Computed values

Within MACE-MPA-0 (machine-learned potential), cubic OsCa2H6 [Fm-3m] (+2% biaxial strain in the (110) plane) is found to have an energy relative to the unstrained cell of 3.472 meV/atom and a mean in-plane stress, positive in tension of 2.597 GPa.
Within rev-vdW-DF2, rhombohedral C (carbon) [R-3m] (-1% biaxial strain in the (0001) plane) is found to have an energy relative to the unstrained cell of 7.123 meV/atom and a mean in-plane stress, positive in tension of -12.73 GPa.
WMoS3Se [P3m1] (+1.2% biaxial strain in the (0001) plane) was studied in PET-OMat-S+D3(BJ) (machine-learned potential), where its energy relative to the unstrained cell equals 4.018 meV/atom and its mean in-plane stress, positive in tension equals 2.910 GPa.
Within PET-OMat-S (machine-learned potential), K2TaNbO6 [Fm-3m] (-0.8% biaxial strain in the (001) plane) is found to have an energy relative to the unstrained cell of 2.335 meV/atom and a mean in-plane stress, positive in tension of -3.609 GPa.
trigonal Ga2In2S3Se [P3m1] (+0.5% biaxial strain in the (0001) plane) was studied in PBE+D3(BJ), where its energy relative to the unstrained cell equals 0.313 meV/atom and its mean in-plane stress, positive in tension equals 0.495 GPa.
tetragonal NiCo5Ti4 [P4/mmm] (+0.5% biaxial strain in the (110) plane) was studied in PET-OMat-S (machine-learned potential), where its energy relative to the unstrained cell equals 0.576 meV/atom and its mean in-plane stress, positive in tension equals 1.414 GPa.
monoclinic Ni2Fe3 [C2/m] (+2.4% biaxial strain in the (100) plane, other dimensions held) was studied in CHGNet 0.3.0 (machine-learned potential) (remark: doubtful: this method may have relaxed the cell to another structure than the given one), where its energy relative to the unstrained cell equals 11.28 meV/atom and its mean in-plane stress, positive in tension equals 6.485 GPa.
BaZnOS [Cmcm] (+3.6% biaxial strain in the (100) plane) was studied in PBEsol, where its energy relative to the unstrained cell equals 18.14 meV/atom and its mean in-plane stress, positive in tension equals 4.386 GPa.
LaB2 [P6/mmm] (+3% biaxial strain in the (11-20) plane, other dimensions held) was studied in PBEsol (remark: doubtful), where its energy relative to the unstrained cell equals 22.44 meV/atom.
VW3 [Cmmm] (+2.4% biaxial strain in the (010) plane) was studied in PET-OMAD-S (machine-learned potential), where its energy relative to the unstrained cell equals 20.45 meV/atom and its mean in-plane stress, positive in tension equals 8.750 GPa.
orthorhombic GaIn3Te3Se [Immm] (+2.4% uniaxial strain along [100]) was studied in r2SCAN (remark: doubtful), where its energy relative to the unstrained cell equals 3.862 meV/atom.
rhombohedral HgCdTe2 [R3m] (+4.5% uniaxial strain along [0001], other dimensions held) was studied in PET-OMat-S (machine-learned potential), where its energy relative to the unstrained cell equals 13.12 meV/atom and its uniaxial stress, positive in tension equals 2.470 GPa.
Within PBEsol+D3, rhombohedral Ba2STe [R-3m] (+1.5% biaxial strain in the (0001) plane, other dimensions held) is found to have an energy relative to the unstrained cell of 4.024 meV/atom and a mean in-plane stress, positive in tension of 1.238 GPa.
monoclinic Ge2STe [Cm] (-0.75% biaxial strain in the (100) plane) was studied in MACE-MPA-0 (machine-learned potential), where its energy relative to the unstrained cell equals 0.589 meV/atom and its mean in-plane stress, positive in tension equals -0.500 GPa.
Hg2SSe [P-4m2] (-0.5% biaxial strain in the (001) plane) was studied in PBE, where its energy relative to the unstrained cell equals 0.186 meV/atom and its mean in-plane stress, positive in tension equals -0.196 GPa.
Within PET-OMat-S (machine-learned potential), tetragonal NbSrO3 [P4/mbm] (+1.6% uniaxial strain along [001]) is found to have an energy relative to the unstrained cell of 2.571 meV/atom and a uniaxial stress, positive in tension of 3.783 GPa.